Calculated properties

1. Al(C2H5)2* + RuF5* → Al(C2H5)2F* + RuF4* on RuAl(110) (Al/Ru termination): harmonic transition-state theory on rev-vdW-DF2 (remark: this method missed its lab check on barriers; no saddle was found on the path; further bonds break past the saddle) log10 of the backward rate constant in s⁻¹ (300 °C, per site at unit coverages) -0.2
2. reaction Rh(acac)3* → Rh(CH3C(O)CC(CH3)O)(acac)2* + H* on Al/Rh-terminated RhAl(110), acac: acetylacetonate: harmonic transition-state theory on optB88-vdW//rev-vdW-DF2 (remark: the same calculation in rev-vdW-DF2 missed its lab check on barriers; the surface itself rearranges; close to its periodic image, so may depend on the cell's size; the barrier may be far too high, as the path may not begin at the reactant's lowest pose) log10 of the backward rate constant in s⁻¹ (300 °C, per site at unit coverages) -16.0
3. Ru(chd)(CO)3* → Ru(CO)3* + chd* on Ru(0001), chd: 1,3-cyclohexadiene: harmonic transition-state theory on RPBE//rev-vdW-DF2 (remark: a ligand is bound by another atom than usual; only an estimate, as no saddle converged) log10 of the backward rate constant in s⁻¹ (300 °C, per site at unit coverages) -7.7
4. elementary step SiHI3* → SiI3* + H* on Si-terminated MoSi2(10-11) (hexagonal phase): harmonic transition-state theory on r²SCAN+rVV10//rev-vdW-DF2 (remark: the same calculation in rev-vdW-DF2 missed its lab check on barriers; the surface itself rearranges; an adsorbate has partly split; the saddle is mainly another motion than the bond's breaking; further bonds break past the saddle) log10 of the backward rate constant in s⁻¹ (300 °C, per site at unit coverages) -1.2